At the HSE06 on r2SCAN+rVV10 geometries level, polar orthorhombic (Pca21) Hf0.5Zr0.5O2 with La on 3.12% of the cation sites, Ga on 3.12% of the cation sites and compensating vacancies on 1.56% of the O sites (stress-free, one quasi-random Hf15Zr15LaGaO63 cell, uniform polarization reversal with oxygen crossing the cation planes, through Pbcm) shows a computed band gap (at the transition state) of 5.12 eV.
According to LDA, HfO2 in the centrosymmetric orthorhombic Pbcn structure with scandium substituting for 12.5% of the cations and fluorine for 6.25% of the anions (stress-free, one quasi-random Hf28Sc4O60F4 cell) (remark: not checked against measurements) has a computed band gap (counting any defect levels) of 4.76 eV.
According to HSE06 on r2SCAN+rVV10 geometries, Ruddlesden-Popper Sr4Ti3O10 with 2 Al for Ti and 1 O vacancy in 2 formula units (lowest arrangement found, stress-free, space group Amm2) (remark: not checked against measurements) has a computed band gap of 3.01 eV.
At the HSE06 on r2SCAN+rVV10 geometries level, monoclinic (P21/c) HfO2 with Zr on 25% of the cation sites, with the dopants filling adjacent cation planes in turn, normal to the polar phase's c axis (stress-free, Hf24Zr8O64 cell) shows a computed band gap (counting any defect levels) of 5.50 eV.
According to LDA, rutile TiO2–SnO2 with (001) superlattice ordering (2 and 2 cation planes in turn, stress-free, space group P-421m) (remark: not checked against measurements) has a computed band gap of 1.72 eV.
According to DD-PBE0 on r2SCAN+rVV10 geometries, (Sb, N) co-doped rutile TiO2 with 2 Sb replacing Ti and 2 N replacing O in 8 formula units (lowest arrangement found, stress-free, space group Imm2) (remark: not checked against measurements) has a computed band gap of 2.39 eV.
According to HSE06 on r2SCAN+rVV10 geometries, monoclinic (P21/c) Hf0.5Zr0.5O2 with Ce on 6.25% of the cation sites (clamped to the polar phase's (001) plane at -3% biaxial strain, in its own lowest orientation, one quasi-random Hf15Zr15Ce2O64 cell) (remark: not checked against measurements) has a computed band gap (counting any defect levels) of 4.38 eV.
According to HSE06 on r2SCAN+rVV10 geometries, the 180° domain wall on (10-10) in wurtzite ZnO (the zigzag inversion boundary IDB*, at -1% biaxial strain across the polar axis) (remark: not checked against measurements; small changes of the gap are unreliable) has a computed band gap (of a single domain, on the supercell's k-mesh) of 2.52 eV, a computed band gap (with the walls, on the supercell's k-mesh) of 2.52 eV, an E_VBM − E_VBM(single domain) of 0.04 eV and a conduction-band edge shift relative to a single domain of 0.03 eV.
According to r2SCAN+rVV10, tetragonal (P42/nmc) Hf0.5Zr0.5O2 with Gd on 6.25% of the cation sites and compensating vacancies on 1.56% of the O sites (clamped to the polar phase's (001) plane at 0% biaxial strain, in its own lowest orientation, one quasi-random Hf15Zr15Gd2O63 cell) (remark: not checked against measurements; 4f levels left out) has a computed band gap (counting any defect levels) of 4.58 eV.
At the PBEsol level, Ca-doped antipolar orthorhombic Pbca Hf0.5Zr0.5O2 with 6.25% Ca on the cation sites and 3.12% charge-compensating O vacancies on the O sites (stress-free, one quasi-random Hf15Zr15Ca2O62 cell) (remark: not checked against measurements) shows a computed band gap (counting any defect levels) of 3.71 eV.
According to HSE06 on r2SCAN+rVV10 geometries, polar orthorhombic (Pca21) HfO2 with La on 6.25% of the cation sites and compensating vacancies on 1.56% of the O sites, with the dopants filling adjacent cation planes in turn, normal to the polar phase's c axis (stress-free, Hf30La2O63 cell) (remark: not checked against measurements) has a computed band gap (counting any defect levels) of 4.76 eV.
At the HSE06 on r2SCAN+rVV10 geometries level, Ga-doped polar orthorhombic Hf0.5Zr0.5O2 (Pca2₁) with Ga on 6.25% of cation sites and charge-compensating vacancies on 1.56% of O sites ((001) film at -2% biaxial strain, one quasi-random Hf15Zr15Ga2O63 cell, uniform polarization reversal through the tetragonal structure) shows a computed band gap (at the transition state) of 5.23 eV.
At the HSE06 on r2SCAN+rVV10 geometries level, layered hexagonal (held flat) AlN with Er on 4.17% of the cation sites (stress-free, one quasi-random Al46Er2N48 cell) (remark: this method missed its lab check; 4f levels left out) shows a computed band gap (counting any defect levels) of 4.44 eV.
According to HSE06 on r2SCAN+rVV10 geometries, ZnO, layered hexagonal, buckling suppressed by constraint, Mg dopant on 33.3% of cation sites (clamped to the wurtzite phase's (0001) plane at -3% biaxial strain, one quasi-random Zn32Mg16O48 cell) (remark: this method missed its lab check) has a computed band gap (counting any defect levels) of 3.09 eV.
According to LDA, Sr and Zr co-doped wurtzite AlN (12.5% and 12.5% of cation sites, respectively) (stress-free, one quasi-random Al36Sr6Zr6N48 cell) (remark: the same calculation in HSE06 missed its lab check) has a computed band gap (counting any defect levels) of 1.15 eV.
According to r²SCAN, Ca-doped polar orthorhombic HfO2 (Pca2₁) with Ca on 3.12% of cation sites and charge-compensating vacancies on 1.56% of O sites ((001) film at -3% biaxial strain, one quasi-random Hf31CaO63 cell) (remark: not checked against measurements) has a computed band gap (counting any defect levels) of 4.15 eV.